When a Ta-for-Ga substitution in zinc blende gallium monoarsenide (charge 0, spin 1, about Td symmetry, nucleus: Ga with 4 As at 2.45 Å, 8.03 Å from the atom with the most spin, mean of 12 alike) is calculated with r²SCAN on HSE06 geometries (remark: the isotropic part lacks core polarization; in a test radical the isotropic part was over 25% off the all-electron value), the ⁶⁹Ga isotropic hyperfine coupling is 3.67 MHz and the b(⁶⁹Ga) (axial hf term, A∥ = a + 2b) is 0.16 MHz.

When Mn on Ga's site next to a vacancy of Ga in wurtzite GaN in P63mc (charge -2, spin 3/2, about Cs symmetry, nucleus: Ga with 4 N at 1.94 to 1.96 Å, 3.21 Å from the atom with the most spin, mean of 2 alike) is calculated with r²SCAN on HSE06 geometries (remark: may be spin-contaminated; the isotropic part lacks core polarization; in a test radical the isotropic part was over 25% off the all-electron value), the ⁶⁹Ga isotropic hyperfine coupling is 7.90 MHz and the b(⁶⁹Ga) (axial hf term, A∥ = a + 2b) is 0.56 MHz.

When the complex formed by a P vacancy defect and a Te-for-P substitution in zinc blende gallium monophosphide (charge +1, spin 1/2, about C1 symmetry, nucleus: Ga with 3 P at 2.37 to 2.38 Å, with the most spin) is calculated with PBEsol on HSE06 geometries (remark: this charge is never the stable one; the isotropic part lacks core polarization), the ⁶⁹Ga isotropic hyperfine coupling is 1393 MHz and the b(⁶⁹Ga) (axial hf term, A∥ = a + 2b) is 60.5 MHz.

We ran DD-PBE0 on HSE06 geometries on the complex formed by a Sn-for-Ga substitution and a N-for-O substitution in monoclinic gallium sesquioxide (charge +1, spin 1/2, on the Ga site with 6 O at a mean 2.00 Å and the O site with 3 Ga at a mean 1.87 Å, about Cs symmetry, nucleus: Ga with 6 O at 1.93 to 2.09 Å, 3.42 Å from the atom with the most spin) (remark: the isotropic part lacks core polarization) and found that its ⁶⁹Ga isotropic hyperfine coupling is -5.25 MHz and its b(⁶⁹Ga) (axial hf term, A∥ = a + 2b) is 0.38 MHz.